| formula | symmetry | case | method | remark | result |
|---|---|---|---|---|---|
| MgNiSc | P-62m | - | PBEsol+DMFT | - | theoretical band gap 0.00 eV |
| GaAl2P2Sb | I-4m2 | - | DFT (PBEsol) | - | transverse speed of sound in a polycrystal 3.270 km/s; elastic Debye temperature 381.2 K |
| GaHfMgZn | Pmmm | +2.25% (010) biaxial strain | HSE06 hybrid DFT | without LO-TO splitting | highest zone-center phonon 285 cm-1 |
| GaAlS2Se | Cm | +0.5% biaxial strain in the (100) plane | HSE06 hybrid DFT | without LO-TO splitting | highest zone-center phonon 499 cm-1 |
| Ge<sub>3</sub>HfPt<sub>2</sub> | Pm | - | DFT (PBEsol) | - | lowest optical phonon at the zone centre (negative if imaginary) 60.96 cm⁻¹ |
| AuCsMgTe<sub>2</sub> | Cmme | - | r2SCAN+SOC | - | theoretical band gap 2.24 eV |
| Al<sub>2</sub>AuNb | P4/mmm | - | HSE06 hybrid DFT | - | elastic Debye temperature 303.4 K |
| CaPd5Si | P4/mmm | - | SevenNet-l3i5 (machine-learned potential) | - | lowest optical phonon at the zone centre (negative if imaginary) 84.31 cm⁻¹ |